First-principles data

Q: What does rev-vdW-DF2//r²SCAN+rVV10 give for the etch step *Hf + *OH + HCl(g) → *Hf-Cl + H2O(g) (HCl turning OH into H2O) on amorphous HfO2 with 6.7 OH per nm² (1.19 nm² cell) (remark: not checked against measurements; a barrierless path may exist; a higher saddle may lie on the way; a lower path may exist; one patch of a glass that a learned potential made; the saddle covers only a later part of the step; the saddle covers only part of the step)?
A: The reverse barrier (from the adsorbed products) is 0.07 eV.

Q: What does TASK give for an As vacancy near the pseudomorphic In0.5Al0.5As/In0.5Ga0.5As(001) interface (distance into In0.5Al0.5As from interface 1: 2.2 Å, first coordination shell of 2 Al and 2 In) (remark: one site in one model; one charge is only metastable; includes a wider rearrangement of the stack; the same calculation in HSE06 missed its lab check)?
A: The transition level above valence band of In0.5Ga0.5As (-1/-2) is 1.37 eV.

Task: estimate the PBEsol on r²SCAN+rVV10 geometries result for a shorted capacitor of polar (Pca21) ZrO2 (001) between W(110) electrodes (8 cation planes thick, bcc W strained to fit the film, abrupt single-domain model, polarization counted from cubic fluorite, with 1/2 N added for each outermost cation at its top interface, polarized away from the top interface) (remark: not checked against measurements).
Answer: out-of-plane electric field in the film (negative if it opposes the polarization) 2.2 MV/cm

Q: What does ωB97M-V/SMD//B3LYP-D4 give for the aqueous cleavage of the Ti-O bond of Ti(OH)F2-OTi(OH)3 (a cluster model of TiO2) by H2O2 (keeping its O-O bond) (3 further explicit waters, etchant at 1 mol/L, a path on which the metal first binds the new group) (remark: this method missed its lab check; the metal has fewer neighbors than in many solids, so may react far more easily than its film; the metal may hold too few waters; ωB97M-V's barriers on metals are below measured ones; forms with a further bridge, which can be much lower, were left out)?
A: The Gibbs energy barrier at 25 °C (largest rise from the reactants or any minimum reached first) is 38.3 kJ/mol and the log10 of the Eyring rate per bond in s⁻¹ (25 °C, 1 mol/L of etchant) is 6.1.